First-principles data

- δ-TiH2 in Fm-3m, cubic, Sn-on-Ti substitution (Sn_{Ti}), 1 in 16: revTPSS (remark: doubtful: it includes the strain energy of another functional's geometry) substitution energy 4.95 eV
- SbGaSe2Te in R3m, rhombohedral, sheet, 2 layers: DFT (LDA) (remark: doubtful) work function 4.48 eV